Calculated properties

Sr3Zn8Ga3 (P-1) by MVS => density of states within about 0.4 eV of the Fermi energy 0.366 states/eV per atom
zirconium chromium germanide (ZrCr6Ge6) (P6/mmm), neutral interstitial C, simulation box of 39 atoms by r²SCAN => density of states within about 0.4 eV of the Fermi energy 0.723 states/eV per atom
Hf4SiGe3 (Pm-3m) by MS2 => density of states within about 0.4 eV of the Fermi energy 0.278 states/eV per atom
Sc-Cu-Ga compound ScCu3Ga2 (P63/mmc), Hf dopant on a Sc site, substituted fraction x = 1/6 by r²SCAN => density of states within about 0.4 eV of the Fermi energy 0.334 states/eV per atom
V-Rh-Pt compound V5RhPt4 (P4/mmm), Zn dopant on a Pt site (site 1 of 2), with 25% zinc by BEEF-vdW => density of states within about 0.4 eV of the Fermi energy 0.939 states/eV per atom
Nb3Si5C8 (P3m1), Sb dopant on a Si site (site 5 of 5), with 20% antimony by HSE => density of states within about 0.4 eV of the Fermi energy 0.228 states/eV per atom
Sr-Ca-Cu compound SrCa3Cu4 (P3m1), Ta dopant on a Ca site (site 3 of 3), substituted fraction x = 1/12 by r2SCAN+D3(BJ)-ATM => density of states within about 0.4 eV of the Fermi energy 0.652 states/eV per atom
Pt-Ni-Cu-Al compound PtNi3Cu2Al4 (P3m1), Ga dopant on an Al site (next to 3 Al, 2 Ni and 3 Pt), substituted fraction x = 1/16 by r²SCAN => density of states within about 0.4 eV of the Fermi energy 0.468 states/eV per atom
La2Pt4GaAl3 (P-4m2), neutral H interstitial, 40-atom cell by r²SCAN => density of states within about 0.4 eV of the Fermi energy 0.623 states/eV per atom
niobium(II) oxide (NbO) (Pm-3m), P dopant on an O site, with 4.17% phosphorus by HSE => density of states within about 0.4 eV of the Fermi energy 0.249 states/eV per atom
Nb-Rh compound Nb3Rh (P4/mmm), W dopant on a Nb site (next to 8 Nb), substituted fraction x = 1/24 by HSE => density of states within about 0.4 eV of the Fermi energy 0.644 states/eV per atom
SnGeIn4Se8 (R3m), neutral vacant Se site (next to 1 Ge, 2 In and 1 Sn), simulation box of 28 atoms by r²SCAN => density of states within about 0.4 eV of the Fermi energy 0.252 states/eV per atom
Mn-Fe-Pt-Ni compound Mn2Fe3PtNi2 (Pm) by optPBE-vdW => density of states within about 0.4 eV of the Fermi energy 1.101 states/eV per atom, spin polarization near the Fermi level -27.79 %, largest atomic spin magnetic moment 3.320 μ_B
NpAl3 (Pm-3m), Zr substituting for Np, 1 in 8 by HSE (remark: not the ground state) => density of states within about 0.4 eV of the Fermi energy 0.560 states/eV per atom, spin polarization near the Fermi level 42.67 %, net μ_spin per cell 26.65 μ_B, largest atomic spin magnetic moment 3.502 μ_B
zirconium iridium telluride (Zr6IrTe2) (P31m), Hf dopant on a Zr site (14-fold site), substituted fraction x = 1/18 by HSE => density of states within about 0.4 eV of the Fermi energy 0.486 states/eV per atom
Pd13Te3 (Fd-3m), Cu substituting for Pd (next to 1 Te), 1 in 26 by HISS => density of states within about 0.4 eV of the Fermi energy 0.393 states/eV per atom
Au (Fm-3m), Na substituting for Au, 1 in 27 by v2-sregTM (remark: doubtful) => density of states within about 0.4 eV of the Fermi energy 0.286 states/eV per atom
Sr-Mg-Ga-Sn compound Sr2Mg2GaSn (P21/m) by HSE => density of states within about 0.4 eV of the Fermi energy 0.364 states/eV per atom
L12 CrPt3 (Pm-3m), Cu substituting for Pt, 1 in 24 by HSE => density of states within about 0.4 eV of the Fermi energy 0.598 states/eV per atom, spin polarization near the Fermi level 16.99 %, net μ_spin per cell 26.14 μ_B, largest atomic spin magnetic moment 3.475 μ_B
Mg-Ni-Ag compound Mg2NiAg (P4/mmm) by r2SCAN+SOC => density of states within about 0.4 eV of the Fermi energy 0.402 states/eV per atom
TiMnFe2Ir2Al2 (P-4m2), Ga dopant on a Fe site, substituted fraction x = 1/8 by GGA-PBEsol => density of states within about 0.4 eV of the Fermi energy 0.483 states/eV per atom, spin polarization near the Fermi level 68.51 %, net μ_spin per cell 13.01 μ_B, largest atomic spin magnetic moment 2.866 μ_B
Ta-Ag-Au compound Ta3AgAu (I4mm) by HSE => density of states within about 0.4 eV of the Fermi energy 0.466 states/eV per atom, energy of mixing ΔE_mix (reference states: Ta3Ag2 and Ta3Au2, both in space group I4/mmm) -3.800 meV atom⁻¹
barium zinc silicide (Ba3Zn4Si4) (C2/m), Cd dopant on a Zn site (4-fold site), substituted fraction x = 1/12 by HSE => density of states within about 0.4 eV of the Fermi energy 0.228 states/eV per atom
Pd-Au-Cu compound Pd2AuCu4 (Cmcm) by GGA-PBEsol (remark: doubtful: it relaxed to a cell whose proportions differ from the given one's by over 8%) => density of states within about 0.4 eV of the Fermi energy 0.339 states/eV per atom, energy of mixing ΔE_mix (reference states: Au3Cu4 and Pd3Cu4, both in space group I4/mmm) -28.88 meV atom⁻¹